When trigonal In3Cu2Co2Sb3 (indium copper cobalt antimonide) [P3m1, trigonal] is calculated with hybrid DFT (HSE06) (remark: doubtful: it includes the strain energy of another functional's geometry), the formation energy is 0.1 eV per atom.

We ran r²SCAN+SOC on tetragonal Ca-Ag-Au-Pb compound Ca4Ag3AuPb8 [I-42m, tetragonal] (remark: doubtful: it includes the strain energy of another functional's geometry) and found that its formation energy is -0.4 eV per atom.

We ran DFT-PBEsol on Rh3Co7 [Amm2] and found that its formation energy is 0.1 eV per atom.

When D03 Ta3W is calculated with PET-OMat-S (machine-learned potential), the formation energy is 0.0 eV per atom.

We ran DFT (r2SCAN) on Y5CuTe4 [I4/m] and found that its formation energy is -1.3 eV per atom.

We ran DFT-PBEsol on MgZn2WN4 [I-42m] and found that its formation energy is -0.5 eV per atom.

When monoclinic Be1 Cu3 Se2 Te2 [C2, monoclinic] is calculated with DFT-PBEsol, the formation energy is -0.2 eV per atom.

We ran MACE-MPA-0 (machine-learned potential) on orthorhombic Ge1 Nb2 Ni2 Si1 [Pmc21, orthorhombic] and found that its formation energy is -0.6 eV per atom.

When monoclinic ZrSe2 (zirconium selenide) [C2/m, monoclinic] is calculated with DFT-PBEsol, the formation energy is -1.3 eV per atom.

When monoclinic Mn-Ag-Pt compound MnAg4Pt4 [Cm, monoclinic] is calculated with DFT (r2SCAN) (remark: doubtful: it includes the strain energy of another functional's geometry), the formation energy is -0.1 eV per atom.

We ran DFT (r2SCAN) on orthorhombic Ge3 Sn5 [Fmm2, orthorhombic] and found that its formation energy is 0.1 eV per atom.

We ran DFT-PBEsol on orthorhombic C1 Li1 N1 [Pnma, orthorhombic] and found that its formation energy is -0.2 eV per atom. In experiments on C1 Li1 N1 (Pnma), the formation enthalpy is -121 kJ/mol, or -0.418 eV/atom.

We ran DFT-PBEsol on monoclinic BaAgBiSe3 (barium silver bismuth selenide) [P21/m, monoclinic] and found that its formation energy is -0.9 eV per atom.

When Co7Ni [Fm-3m] is calculated with hybrid DFT (HSE06), the formation energy is -0.2 eV per atom.

When monoclinic Mg2GaGe (magnesium gallium germanide) [P21/m, monoclinic] is calculated with SOGGA (remark: doubtful: it includes the strain energy of another functional's geometry), the formation energy is -0.2 eV per atom.

When trigonal B2 Ga1 P2 Sb1 [P3m1, trigonal] is calculated with DFT-PBEsol, the formation energy is 0.0 eV per atom.

We ran DFT (r2SCAN) on tetragonal Sc-Pd-Pb compound Sc2Pd2Pb [P4/mbm, tetragonal] and found that its formation energy is -0.8 eV per atom.

When tetragonal Mn-Pd-Ni-Ga compound MnPdNiGa [I-4m2, tetragonal] is calculated with DFT-PBEsol, the formation energy is -0.3 eV per atom.

When monoclinic CaTl2Br4 (calcium thallium bromide) [C2/m, monoclinic] is calculated with hybrid DFT (HSE06), the formation energy is -1.5 eV per atom.

When tetragonal Ti2RuB2 (titanium ruthenium boride) [P4/mbm, tetragonal] is calculated with DFT-PBEsol, the formation energy is -0.9 eV per atom.

We ran MS1 on orthorhombic Ge1 S1 Se1 [Pmm2, orthorhombic] (remark: doubtful: it includes the strain energy of another functional's geometry) and found that its formation energy is -0.3 eV per atom.

When orthorhombic B1 Ga3 P4 [Amm2, orthorhombic] is calculated with r²SCAN-L, the formation energy is -0.2 eV per atom.

We ran r²SCAN+rVV10 on orthorhombic WMo2Ge6 (tungsten molybdenum germanide) [Fmmm, orthorhombic] (remark: doubtful: it includes the strain energy of another functional's geometry) and found that its formation energy is -0.1 eV per atom.

We ran r²SCAN+D3(BJ) on rhombohedral In1 Sb2 Se1 [R3m, rhombohedral] and found that its formation energy is -0.2 eV per atom.

When triclinic CaTi2O5 (calcium titanium oxide) [P-1, triclinic] is calculated with DFT-PBEsol, the formation energy is -3.2 eV per atom.

When monoclinic Br2 Hf1 I4 Tl2 [C2/m, monoclinic] is calculated with PET-MAD-S 1.6 (machine-learned potential), the formation energy is -1.2 eV per atom.

We ran DFT (r2SCAN) on orthorhombic Ta-Mn-Cr compound TaMn3Cr2 [Cmmm, orthorhombic] (remark: doubtful) and found that its formation energy is 0.0 eV per atom.

When Pb4SSe3 [C2/m] is calculated with DFT-PBEsol, the formation energy is -0.5 eV per atom.

When orthorhombic Mn-Fe-Sn compound Mn2FeSn [Cmcm, orthorhombic] is calculated with DFT (r2SCAN) (remark: doubtful: it includes the strain energy of another functional's geometry), the formation energy is 0.2 eV per atom.

When an ultrathin sheet of monoclinic Mo1 S6 Te4 W4 [Cm, monoclinic] (1 ML) is calculated with r²SCAN+D3(BJ), the formation energy is -0.5 eV per atom.

When cubic In-Au compound InAu3 [Fm-3m, cubic] is calculated with DFT-PBEsol, the formation energy is -0.1 eV per atom.

We ran DFT (r2SCAN) on monoclinic La2 O7 Si2 [C2/m, monoclinic] and found that its formation energy is -3.5 eV per atom.